Computed values

When Ag4MgAl3O8 in R-3m is calculated with r²SCAN, the bulk modulus is 163 GPa.
When Pt8Ge5As3Se8 in P1 is calculated with r²SCAN, the volume is 18.9 Å³/atom.
We ran r²SCAN on the (01-12) facet of Mo3ON in P-3m1 and found that its surface energy is 2.10 J/m2.
We ran r²SCAN on the (21-31) facet of TaNi4Be in R3m (no spin) and found that its surface energy is 2.79 J/m2.
When KNaGe2O5 in P21/c is calculated with r²SCANh, the formation energy is -1.91 eV/atom.
We ran r²SCAN on MgZrNb2Al3 in P-6m2 and found that its density is 5.08 g/cm³, its cohesive energy is 4.76 eV/atom and its states at Fermi level is 0.396 per eV per atom.
We ran HSE on BiIn3S6 in C2/m and found that its theoretical least direct gap is 2.10 eV.
We ran r²SCAN+rVV10 on Sn2W8Se13S16 in P-1 and found that its magnetic moment is 0.00 μB/atom.
When V_{Bi}⁰ in Bi5Ru2O12 in C2/m (Bi-rich) is calculated with r²SCAN, the formation energy is 3.91 eV.
When PdThSe2 in P21/c is calculated with r²SCAN, the shear modulus is 32 GPa and the Young's modulus is 86 GPa.
When Ga2AlF7 in Cmcm is calculated with r²SCAN+rVV10, the shear modulus is 22 GPa and the Young's modulus is 60 GPa.
When Zn3SbTe2 in Cmc21 is calculated with r²SCAN, the volume is 28.3 Å³/atom.
We ran r²SCAN+rVV10, against HSE06's band edges on H_{i} in GaSiAs in Cmc21 and found that its defect's donor level, below the conduction-band bottom is 0.81 eV, its defect's acceptor level, above the valence-band top is 0.54 eV, its defect's deepest level, from the nearer band edge is 0.54 eV and its formation energy of interstitial H⁺ at the valence-band top is 1.29 eV.
We ran r²SCAN on LiAgCu2I4 in I-42m and found that its shear modulus is 9 GPa and its Young's modulus is 24 GPa.
We ran GGA-PBEsol on Mn2Fe3Sb4 in P42/m (remark: the magnetic order is undecided) and found that its magnetic moment is 1.00 μB/atom.
When SrPb2Cd2S3F4 in P-4m2 is calculated with r²SCAN, the volume is 20.4 Å³/atom.
When NaLaTi2O6 in R32 is calculated with HSE, the theoretical band gap is 3.64 eV.
We ran r²SCAN on Zr5OsTe3 in C2/m and found that its volume is 24.1 Å³/atom.
When Mo4Cr4Mn4Si23 in C2 is calculated with r²SCAN, the bulk modulus is 213 GPa.
When Ca8Cd2As2S7 in R-3m is calculated with HSE, the theoretical least direct gap is 2.09 eV.
We ran r²SCAN on O_{i} in A15 Zr3Sn and found that its binding energy of one added O atom is 4.84 eV, its volume that one added O atom takes up is 11.1 Å³ and its change of the cell's net moment with one O atom added is -1.3 μB.
We ran HSE on Ni3Ga2Ge3O12 in C2/m and found that its formation energy is -1.67 eV/atom.
We ran r²SCAN+U on Ba2CmMoO6 in P-1 and found that its largest atomic moment is 6.28 μB, its magnetisation is 0.00 T and its lead of parallel spins over the best other order is -14 meV per magnetic atom.
We ran r²SCAN on Mg2CdZn2S5 in P21 and found that its magnetic moment is 0.00 μB/atom.